## [Cu(C2H8N2)2(H2O)]²⁺(aq) + C2H8N2(aq) ⇌ [Cu(C2H8N2)3]²⁺(aq) + H2O, ligand, in any protonation state: ethylenediamine
ωB97M-V/SMD//B3LYP-D4 with 12 explicit outer waters results
remark: this method missed its lab check; the method's mean absolute error on like measurements is 2.5 log units; a structure keeps a stray imaginary mode
log10 of the complex formation constant at 25 °C: 0.9
standard molar Gibbs energy of reaction at 25 °C: -4.9 kJ/mol

## [Co(H2PO4)(H2O)5]²⁺ + H2PO4⁻ = [Co(H2PO4)2(H2O)4]⁺ + H2O (aqueous), ligand, in any protonation state: phosphate
PBE0-D3(BJ)/SMD//B3LYP-D4 with no outer waters results
remark: the same calculation in ωB97M-V/SMD missed its lab check; the method's mean absolute error on like measurements is 10.0 log units
log10 of the complex formation constant at 25 °C: 11.6

## aqueous equilibrium [Sn(H2O)5]²⁺ + I⁻ ⇌ [SnI(H2O)5]⁺
ωB97M-V/SMD//B3LYP-D4 with 12 explicit outer waters results
remark: this method missed its lab check; the method's mean absolute error on like measurements is 2.5 log units
log10 of the complex formation constant at 25 °C: -4.0
standard molar Gibbs energy of reaction at 25 °C: 22.7 kJ/mol

## the aqueous equilibrium [Ce(H2O)8]³⁺ + C3H6NO2⁻ ⇌ [Ce(C3H6NO2)(H2O)6]²⁺ + 2 H2O, ligand, in any protonation state: β-alaninate
ωB97M-V/C-PCM//B3LYP-D4 with no outer waters results
remark: the same calculation in ωB97M-V/SMD missed its lab check
log10 of the complex formation constant at 25 °C: 18.2

## [Ni(C3H4N2)2(H2O)4]²⁺(aq) + C3H4N2(aq) ⇌ [Ni(C3H4N2)3(H2O)3]²⁺(aq) + H2O, ligand, in any protonation state: imidazole
PBE0-D3(BJ)/SMD//B3LYP-D4 with 12 explicit outer waters results
remark: the same calculation in ωB97M-V/SMD missed its lab check; the method's mean absolute error on like measurements is 3.3 log units
log10 of the complex formation constant at 25 °C: 2.2

## the aqueous equilibrium [Y(H2O)8]³⁺ + Br⁻ ⇌ [YBr(H2O)7]²⁺ + H2O
r2SCAN-D4/SMD//B3LYP-D4 with 12 explicit outer waters results
remark: the same calculation in ωB97M-V/SMD missed its lab check; the method's mean absolute error on like measurements is 2.9 log units; a species may have a lower form
log10 of the complex formation constant at 25 °C: -2.8

## complexation reaction [Ce(H2O)8]³⁺ + C4H4O5²⁻ = [Ce(C4H4O5)(H2O)6]⁺ + 2 H2O in water, ligand, in any protonation state: L-malate
PBE0-D3(BJ)/SMD//B3LYP-D4 with 12 explicit outer waters results
remark: the same calculation in ωB97M-V/SMD missed its lab check; the method's mean absolute error on like measurements is 3.3 log units
log10 of the complex formation constant at 25 °C: 9.6

## aqueous-phase ligand exchange [Mn(C2O4)(H2O)4] + C2O4²⁻ → [Mn(C2O4)2(H2O)2]²⁻ + 2 H2O, ligand, in any protonation state: oxalate
PBE0-D3(BJ)/SMD//B3LYP-D4 with 12 explicit outer waters results
remark: the same calculation in ωB97M-V/SMD missed its lab check; the method's mean absolute error on like measurements is 3.3 log units
log10 of the complex formation constant at 25 °C: 3.3

## [Mn(C3H4N2)(H2O)5]²⁺(aq) + C3H4N2(aq) ⇌ [Mn(C3H4N2)2(H2O)4]²⁺(aq) + H2O, ligand, in any protonation state: imidazole
PBE0-D3(BJ)/SMD//B3LYP-D4 with no outer waters results
remark: the same calculation in ωB97M-V/SMD missed its lab check; the method's mean absolute error on like measurements is 10.0 log units
log10 of the complex formation constant at 25 °C: 2.4

## reaction [Rh(NH3)3(H2O)3]³⁺ + NH3 ⇌ [Rh(NH3)4(H2O)2]³⁺ + H2O in aqueous solution
ωB97M-V/SMD//B3LYP-D4 with no outer waters results
remark: this method missed its lab check; the method's mean absolute error on like measurements is 9.3 log units
log10 of the complex formation constant at 25 °C: 11.0
standard molar Gibbs energy of reaction at 25 °C: -62.8 kJ/mol

## the aqueous equilibrium [Sn(NH2OH)(H2O)4]²⁺ + NH2OH ⇌ [Sn(NH2OH)2(H2O)2]²⁺ + 2 H2O, ligand, in any protonation state: hydroxylamine
ωB97M-V/C-PCM//B3LYP-D4 with no outer waters results
remark: the same calculation in ωB97M-V/SMD missed its lab check
log10 of the complex formation constant at 25 °C: 3.0

## the aqueous equilibrium [Ga(C2H4NO2)2(H2O)2]⁺ + C2H4NO2⁻ ⇌ [Ga(C2H4NO2)3] + 2 H2O, ligand, in any protonation state: glycinate
r2SCAN-D4/SMD//B3LYP-D4 with 12 explicit outer waters results
remark: the same calculation in ωB97M-V/SMD missed its lab check; the method's mean absolute error on like measurements is 2.9 log units
log10 of the complex formation constant at 25 °C: 7.8